formula & space group & functional & volume [Å³ per atom] \\
\hline
Ti3IrN & Imma & DFT (r2SCAN) & 14 \\
C1 N3 O4 Y8 & #166 & DFT (r2SCAN) & 14 \\